First-principles data

formula & case & functional & remark & ΔE_B(Si 2p3/2) relative to Si bound to 4 Cl in SiCl4(g) [eV] \\
\hline
α-cristobalite SiO2(101) surface with 4.9 single silanol groups per nm² & Si atom (in Cl3Si; bonded to 3 Cl, and to O of the surface) of the adsorbed product of the step O-SiMe3* + SiCl4 → O-SiCl3* + SiMe3Cl (earlier: SiMe3(NMe2) binds at O-H and loses NMe2 as HNMe2), surface coverage 0.61 nm⁻² & PBEsol ΔSCF on r2SCAN+rVV10 geometries & not checked against measurements; the product may have lower forms & -0.66 \\